Calculated properties

Within DFT-HSE06, substitutional Au on the W site in 2H-tungsten diselenide (P63/mmc, hexagonal) is found to have a minimum Au–Se interatomic distance in charge state -2 of 2.45 angstrom and an Au off-site displacement, q = -2 of 0.64 angstrom.